DFT results

(110) surface of molybdenum with a 2×1 superstructure of oxygen in threefold hollows at half-monolayer coverage, surface O atom (bonded to 3 Mo, and to Ti of the adsorbate; 0.1 Å above the adsorbate-free surface's top heavy atom; one of 2 alike) beside intact adsorbed TiCl4, surface concentration Γ = 0.89 nm⁻²; r²SCAN+rVV10 (remark: partly dissociated, with a bond stretched by over 18%; at best metastable, as a reacted form is lower); shortest O-Mo bond distance 2.05 Å; longest O-Mo bond distance 2.19 Å; O(surface)-Ti(adsorbate) bond distance 2.08 Å